We ran DFT (r2SCAN) on La2GaSbO7 (space group Imma, No. 74) (temp. 300 K) and found that its frequency below which heat is carried (50%) is 67 cm-1 and its frequency below which heat is carried (90%) is 237 cm-1.